First-principles data

Formula; Functional; Remark; Mass density (ρ) [g/cm3]; Modulus of elasticity [GPa]; Mean cationic coordination number ⟨CN⟩; Mean bond distance [angstrom]; Formation energy E_f [eV atom⁻¹]
amorphous Si67B19Al8Ca6 oxynitride with 55% N; r2SCAN+rVV10; a learned potential made the glass; 2.710; 151; 3.96; 1.750; -1.85